crystal; space group; system; method; room-temperature resistivity [μΩ-cm]
Y2ZnAl; Fm-3m; -; DFT-r2SCAN; 30.0
ordered RuGe0.2Si0.8; P4/mmm; -; DFT-PBEsol; 5.0
GaNiMgSr; R3m; -; DFT-r2SCAN; 19.9
Y3PtZn3Si2; P-62m; -; DFT-PBEsol; 42.9
MoTi3Si2; Fmm2; -; DFT-PBEsol; 39.3
ZnCuRu2; P4mm; -; DFT-PBEsol; 9.6
AgNiHf; I4mm; -; DFT-PBEsol; 13.4
HfTiWSn; P4mm; -; DFT-r2SCAN; 35.6
AgSrBa2; P4mm; -; DFT-PBEsol; 61.4
trigonal BaSi2; P-3m1; uniaxial strain ε = -2.4% along [11-20]; DFT-r2SCAN; 31.9
Zn3ScS4; Cmmm; -; DFT-PBEsol; 33.0
RuCuCaGe2; I-4m2; -; DFT-PBEsol; 31.6
WCoCuAl; P4mm; -; DFT-r2SCAN; 14.7
HfSc3N4; Cmmm; -; DFT-r2SCAN; 10.2
Pd4NbHf; Pmmm; with the lattice vectors of TaNbPd4; DFT-r2SCAN; 16.4
Al9NbTi2; Fmmm; -; DFT-PBEsol; 15.6